Simulation summary

Compound, Space group, Method, E_form [eV per atom]
Cr2BiGdO8, I-4m2, r2SCAN+rVV10, -2.3
Ni3Dy2Si5, Ibam, r2SCAN, -0.8